SnGeO₄ (No. 65), +1% biaxial strain in the (001) plane, other dimensions held; GW (G0W0@PBE); theoretical bandgap energy 2.35 eV
TiMoTe4, sheet; DFT (PBE); workfunction 4.80 eV
ZrC (No. 186), started as P63mc (form 2); DFT (PBE) (remark: doubtful: it includes the strain energy of another functional's geometry); energy relative to the P63mc (form 1) phase 8.71 meV per atom
Al7As6Sb (I-4m2), on the lattice of Ga7As6Sb; DFT (PBEsol); theoretical bandgap energy 0.99 eV